First-principles data

| Compound | Symmetry | System | Functional | Remark | Result | experimental value |
|---|---|---|---|---|---|---|
| BeCdHgTe$_3$ | P3m1, no. 156 | - | DFT-LDA | - | hole effective mass m$_h$* harmonically averaged over directions 0.137 m₀ | - |
| PbZnTe$_2$ | R3m, no. 160 | -2% equibiaxial strain in (0001) | r²SCAN+D3(BJ) | - | hole effective mass m$_h$* harmonically averaged over directions 0.389 m₀; ΔE vs. the undeformed cell 6.343 meV atom⁻¹; mean biaxial stress (tension positive) -1.514 GPa | - |
| GaAl$_5$P$_4$As$_2$ | Cm, no. 8 | - | r²SCAN+rVV10 | - | hole effective mass m$_h$* harmonically averaged over directions 0.379 m₀ | - |
| cubic double perovskite Sr$_2$AlNbO$_6$ | - | -3% equibiaxial strain in (001) | AM05 | doubtful | hole effective mass m$_h$* harmonically averaged over directions 1.141 m₀ | - |
| In$_3$ScO$_6$ | R$\bar{3}$, no. 148 | - | DFT (PBEsol) | doubtful | hole effective mass m$_h$* harmonically averaged over directions 2.102 m₀ | - |
| alpha-rhombohedral B | - | under uniaxial strain of +1.6% in the [11$\bar{2}$0] direction, other dimensions fixed | r2SCAN meta-GGA | - | hole effective mass m$_h$* harmonically averaged over directions 0.285 m₀; ΔE vs. the undeformed cell 2.426 meV atom⁻¹; longitudinal stress in uniaxial tension (+) or compression (−) 6.764 GPa | unstrained B (β-rhombohedral, R-3m): hole mass 1.8 m_e |
| K$_2$PbBr$_6$ | I4/m, no. 87 | - | PBEsol+D3 | doubtful | hole effective mass m$_h$* harmonically averaged over directions 1.150 m₀ | - |
| hexagonal NaNbTe2 | #187 | - | LAK | doubtful | hole effective mass m$_h$* harmonically averaged over directions 0.910 m₀ | - |
| C$_6$H$_6$BrN | P2$_1$/m, no. 11 | at p = 6 GPa | HSE06+D3(BJ) | doubtful | hole effective mass m$_h$* harmonically averaged over directions 2.391 m₀ | - |
| CdIn$_4$P$_4$S | R3m, no. 160 | - | PBEsol+D3 | - | hole effective mass m$_h$* harmonically averaged over directions 0.152 m₀ | - |
| CaInI$_3$ | P2$_1$/m, no. 11 | - | vdW-DF3-opt1 | - | hole effective mass m$_h$* harmonically averaged over directions 0.602 m₀; energy relative to the R3m phase -75.89 meV atom⁻¹ | - |
| Na$_3$Nb$_2$S$_{11}$ | C2/c, no. 15 | - | DFT (PBEsol) | - | hole effective mass m$_h$* harmonically averaged over directions 1.783 m₀; shear modulus (VRH average) 6.56 GPa; VRH-averaged elastic modulus E 16.87 GPa; Poisson's ratio (Voigt–Reuss–Hill average) 0.285; v$_L$ (polycrystal) 2.864 km/s | - |